First-principles data

TiZrNTe2 in R3m, sheet, 2 layers
functional: DFT-LDA
density of states N(E) averaged over approximately E_F ± 0.2 eV: 0.389 states/eV per atom

Au3 Li1 in Pm3̄m, #221
functional: GGA-PBEsol
remark: doubtful
density of states N(E) averaged over approximately E_F ± 0.2 eV: 0.248 states/eV per atom

Al1 Co1 Cu1 in F4̄3m, #216
functional: DFT-LDA
density of states N(E) averaged over approximately E_F ± 0.2 eV: 0.851 states/eV per atom
mean Fermi speed: 2.951 10⁵ m/s
maximum local spin moment: 0.000 Bohr magnetons

ε-Cu3Sn in Pmmn, (100) surface, 8.5 Å film
functional: GGA-PBEsol
density of states N(E) averaged over approximately E_F ± 0.2 eV: 0.269 states/eV per atom

Pd1 Si2 Ti1 in P2₁/m, #11, (010) face, 3.5-Å-thick slab
functional: PW91
density of states N(E) averaged over approximately E_F ± 0.2 eV: 0.766 states/eV per atom

MnFe2Co in P3m1
functional: GGA-PBEsol
density of states N(E) averaged over approximately E_F ± 0.2 eV: 1.332 states/eV per atom
mean Fermi speed: 2.779 10⁵ m/s
Voigt–Reuss–Hill shear modulus: 177.9 GPa
Hill Young's modulus E_H: 448.9 GPa
second-order elastic constant C11: 552.2 GPa
second-order elastic constant C12: 211.0 GPa

Co1 Ni1 Si2 in Pmc2₁, #26, (010) face, 5.8-Å-thick slab
functional: GGA-PBE
density of states N(E) averaged over approximately E_F ± 0.2 eV: 0.779 states/eV per atom

B1 niobium carbide, (001) face, 8.9-Å-thick slab
functional: r²SCAN
density of states N(E) averaged over approximately E_F ± 0.2 eV: 0.357 states/eV per atom

Ge2 Mo1 Si4 W2 in Fmm2, #42, (100) face, 4.6-Å-thick slab
functional: GGA-PBEsol
density of states N(E) averaged over approximately E_F ± 0.2 eV: 0.664 states/eV per atom

As1 Ga2 I1 in Cm, #8, ultrathin sheet, 2-layer slab
functional: r2SCAN+D3(BJ)
density of states N(E) averaged over approximately E_F ± 0.2 eV: 0.118 states/eV per atom

Cu4 Nb1 Ti1 in Amm2, #38
functional: WC
density of states N(E) averaged over approximately E_F ± 0.2 eV: 0.629 states/eV per atom

C1 Hf1 Zr1 in Pmn2₁, #31, (100) face, 8.3-Å-thick slab
functional: DFT-LDA
density of states N(E) averaged over approximately E_F ± 0.2 eV: 0.667 states/eV per atom